Calculated properties

## Zr2CAl MAX phase (P63/mmc), (10-10) surface, 5.7 Å film
PBEsol results
density of states within about 0.2 eV of the Fermi level: 0.890 states/eV per atom

## ZrW2TiSi4 (Pmm2), substitutional Bi impurity at the Si site (Bi_Si) (next to 6 Si, 1 Ti, 3 W and 2 Zr), 1 of 16 replaced
LDA results
substitution energy: 2.03 eV